[PBEsol on HSE06 geometries] wurtzite gallium(III) nitride, N_i-Fe_Ga associate, charge -1, spin 3/2, about Cs symmetry, nucleus: Ga with 4 N at 1.91 to 1.98 Å, 3.24 Å from the atom with the most spin, mean of 2 alike (remark: the isotropic part lacks core polarization): gallium-69 contact hyperfine constant = 8.88 MHz, dipolar hyperfine coupling T(⁶⁹Ga) (A∥ = A_iso + 2T) = 0.89 MHz